Simulation summary

crystal & space group & case & functional & remark & result \\
\hline
tetragonal CuAuPt$_{2}$ & P4mm & - & r2SCAN & doubtful: the average over energy may be far from the value at the Fermi level itself, and can even change the other way & density of states within about 0.2 eV of the Fermi level 0.795 states/eV per atom; mean Fermi velocity 4.436 10⁵ m/s \\
HfPdNiCu & Pmmm & - & PBEsol & - & density of states within about 0.2 eV of the Fermi level 0.765 states/eV per atom; mean Fermi velocity 2.934 10⁵ m/s; shear modulus (Hill average) 50.64 GPa; Young's modulus (Hill average) 138.9 GPa; Poisson's ratio (Hill average) 0.372; longitudinal speed of sound in a polycrystal 4.542 km/s \\
orthorhombic Al$_{3}$Pd$_{5}$ & Cmmm & - & MS1 & - & density of states within about 0.2 eV of the Fermi level 0.366 states/eV per atom \\
rhombohedral Ru$_{3}$WC$_{4}$ & R3m & - & optB88-vdW & - & density of states within about 0.2 eV of the Fermi level 0.503 states/eV per atom \\
hexagonal Ag$_{3}$Au$_{2}$Mg$_{3}$ & P$\bar{6}$2m & - & TPSS & - & density of states within about 0.2 eV of the Fermi level 0.298 states/eV per atom \\
intermetallic IrAgCu₂Al₄ & Cmm2 & at the lattice parameters of IrCoCu₂Al₄ & r2SCAN+SOC & - & density of states within about 0.2 eV of the Fermi level 0.265 states/eV per atom \\
orthorhombic CoMo$_{2}$Ti & Imm2 & - & PBEsol & - & density of states within about 0.2 eV of the Fermi level 0.986 states/eV per atom; mean Fermi velocity 2.906 10⁵ m/s; spin polarisation near the Fermi level -5.10 %; largest spin moment on one atom 1.079 μB \\
Nb3In & P63/mmc & - & r2SCAN & - & density of states within about 0.2 eV of the Fermi level 1.191 states/eV per atom \\